Computed values

According to B3LYP-D4/C-PCM, the second transition state in the aqueous cleavage of the W-N bond of WO2(OH)-NHWO2OH (a cluster model of the oxidised surface of a nitride of W) by HF (3 further explicit waters, etchant at 1 mol/L, a path on which the metal first binds the new group; at this point: W-N breaks and H transfer) has a W-N distance (bond to the leaving group) of 2.432 Å and a magnitude of the imaginary frequency of 208 cm-1.

At the B3LYP-D4/C-PCM level, the first transition state in the aqueous cleavage of the W-N bond of WO2(OH)-NHWO2OH (a cluster model of the oxidised surface of a nitride of W) by HF with H3O⁺ (3 further explicit waters, etchant at 1 mol/L, its parts already together, a path on which the metal first binds the new group; at this point: W-F forms and H transfer) shows a W-N distance (bond to the leaving group) of 2.193 Å, a magnitude of the imaginary frequency of 169 cm-1, a W-F distance (forming bond) of 2.297 Å and an angle between the forming bond and the bond to the leaving group of 86 degrees.

At the B3LYP-D4/C-PCM level, the second TS in the cleavage of the W-N linkage of the WO2(OH)-NHWO2OH cluster by H3PO4 in water, modelling the surface oxide on an W nitride (3 further explicit waters, etchant at 1 mol/L, a path on which the metal first binds the new group; at this point: W-O forms) shows a W-N distance (bond to the leaving group) of 2.197 Å, a magnitude of the imaginary frequency of 96 cm-1, a W-O distance (forming bond) of 2.840 Å and an angle between the forming bond and the bond to the leaving group of 72 degrees.